compound  symmetry  theory  ΔE(f → empty bands) in the Hubbard-I limit [eV]
DyLuS3  R32  DFT-PBEsol  5.3
InSm₃C  Pm3̄m  DFT-PBEsol  5.1
Cm2Mn2Ga  Immm  DFT-PBEsol  3.0
Yb₂O₃  R3̄c  DFT-PBEsol  7.0
Ti₃Eu₂Na₂O₁₀  I4/mmm  DFT-PBEsol  8.8
monoclinic Eu₂O₃  -  DFT-PBEsol  7.6
VYbO₄  I4₁/a  DFT-PBEsol  6.9
EuGaAlS4  Ama2  DFT-PBEsol  2.7
EuPF₆Cl  R3m  DFT-PBEsol  3.6
CoUSi₂  Cmcm  DFT-PBEsol  3.1
ULuCN  P4/mmm  DFT-PBEsol  2.5
Gd2InGe2  P4/mbm  DFT-PBEsol  8.1